Simulation summary

We ran DFT (r2SCAN) on MgCrRh6 (P4/mmm, no. 123) and found that its Néel temperature TN is 388 K, its Curie–Weiss temperature is 413 K, its bandwidth of spin-wave excitations is 343 meV and its spin-wave velocity along the fastest direction is 37 km s⁻¹.
When La5V3O7Se6 (Pmmn, no. 59) is calculated with DFT (r2SCAN), the mean net atomic charge of La from Bader analysis is 2.05 e, the mean net atomic charge of V from Bader analysis is 1.74 e, the mean net atomic charge of O from Bader analysis is -1.28 e and the mean net atomic charge of Se from Bader analysis is -1.09 e.